Simulation summary

Q: What does r²SCAN-D4/SMD//B3LYP-D4 give for the reaction NH2OH + Hf(OH)3(OHf(OH)3) → Hf(OH)3(ONH2) + Hf(OH)4 in aqueous solution (undissociated molecules at 1 mol/L in pure water, no explicit solvent) (remark: checked against only a few measurements)?
A: The free energy of reaction ΔGr (T = 25 °C) is -13.6 kJ mol⁻¹.

Task: estimate the ωB97M-V/SMD//B3LYP-D4 result for the reaction H2O + Si(OH)3(N(SiH3)2) → Si(OH)4 + SiH3(NHSiH3) in aqueous solution (undissociated molecules at 1 mol/L in pure water, no explicit solvent) (remark: checked against only a few measurements).
Answer: free energy of reaction ΔGr (T = 25 °C) -39.7 kJ mol⁻¹ and change in electronic energy on reaction -20.1 kJ mol⁻¹

Task: estimate the PBE0-D3(BJ)/SMD//B3LYP-D4 result for the aq. reaction producing Si(OH)4 + GeH4 from H2O + Si(OH)3(GeH3) (undissociated molecules at 1 mol/L in pure water, no explicit solvent) (remark: checked against only a few measurements).
Answer: free energy of reaction ΔGr (T = 25 °C) -96.2 kJ mol⁻¹

Q: What does ωB97M-V/SMD//B3LYP-D4 give for the forward reaction of the aqueous equilibrium HF + [In(OH)3(NH2)]⁻ ⇌ NH3 + [InF(OH)3]⁻ (undissociated molecules at 1 mol/L in pure water, no explicit solvent) (remark: checked against only a few measurements; the continuum hydrates HF too weakly; continuum solvation is poor at so high a charge)?
A: The free energy of reaction ΔGr (T = 25 °C) is -96.4 kJ mol⁻¹ and the change in electronic energy on reaction is -98.2 kJ mol⁻¹.

Task: estimate the PBE0-D3(BJ)/SMD//B3LYP-D4 result for the aqueous reaction Si(CH3)2(OCH3)(CH2OC(O)(C(CH3)(=CH2))) + H2O → Si(OH)(CH3)2(CH2OC(O)(C(CH3)(=CH2))) + CH3OH (undissociated molecules at 1 mol/L in pure water, no explicit solvent) (remark: checked against only a few measurements).
Answer: free energy of reaction ΔGr (T = 25 °C) -10.8 kJ mol⁻¹

Task: estimate the ωB97M-V/SMD//B3LYP-D4 result for the aqueous reaction CH3C(O)OOH + GeH2(GeH3)2 → CH3COOH + GeH(OH)(GeH3)2 (undissociated molecules at 1 mol/L in pure water, no explicit solvent) (remark: checked against only a few measurements).
Answer: free energy of reaction ΔGr (T = 25 °C) -354.5 kJ mol⁻¹ and change in electronic energy on reaction -361.9 kJ mol⁻¹

Task: estimate the ωB97M-V/C-PCM//B3LYP-D4 result for the aq. reaction producing SiH3(NH2) + Si(OH)2(OSiH3)(NHSiH3) from H2O + Si(OH)(OSiH3)(NHSiH3)2 (undissociated molecules at 1 mol/L in pure water, no explicit solvent) (remark: checked against only a few measurements).
Answer: free energy of reaction ΔGr (T = 25 °C) -40.9 kJ mol⁻¹

Task: estimate the r²SCAN-D4/SMD//B3LYP-D4 result for the reaction H2O2 + Ge(OH)3(OGeF2(OH)) → GeF2(OH)(OOH) + Ge(OH)4 in aqueous solution (undissociated molecules at 1 mol/L in pure water, no explicit solvent) (remark: checked against only a few measurements).
Answer: free energy of reaction ΔGr (T = 25 °C) 20.9 kJ mol⁻¹

Task: estimate the ωB97M-V/SMD//B3LYP-D4 result for the aqueous reaction B(OH)2(NHBH2) + H3PO4 → BH2(NH2) + P(O)(OH)2(OB(OH)2) (undissociated molecules at 1 mol/L in pure water, no explicit solvent) (remark: checked against only a few measurements).
Answer: free energy of reaction ΔGr (T = 25 °C) -28.8 kJ mol⁻¹ and change in electronic energy on reaction -31.6 kJ mol⁻¹

Task: estimate the r²SCAN-D4/SMD//B3LYP-D4 result for the reaction HF + Sb(OH)2(OSb(OH)2) → SbF(OH)2 + Sb(OH)3 in aqueous solution (undissociated molecules at 1 mol/L in pure water, no explicit solvent) (remark: checked against only a few measurements; the continuum hydrates HF too weakly).
Answer: free energy of reaction ΔGr (T = 25 °C) -45.4 kJ mol⁻¹

Task: estimate the ωB97M-V/C-PCM//B3LYP-D4 result for the aq. reaction producing SiH3(OH) + SiCl(OH)3 from HCl + Si(OH)3(OSiH3) (undissociated molecules at 1 mol/L in pure water, no explicit solvent) (remark: checked against only a few measurements).
Answer: free energy of reaction ΔGr (T = 25 °C) 20.6 kJ mol⁻¹

Q: What does ωB97M-V/C-PCM//B3LYP-D4 give for the aqueous reaction H2SO4 + SiF2(OH)(OSiH3) → SiF2(OH)(OS(O)2(OH)) + SiH3(OH) (undissociated molecules at 1 mol/L in pure water, no explicit solvent) (remark: checked against only a few measurements)?
A: The free energy of reaction ΔGr (T = 25 °C) is 39.0 kJ mol⁻¹.